1. Zr2Ir (space group I4/mcm): GAM volume 20.4 Å³/atom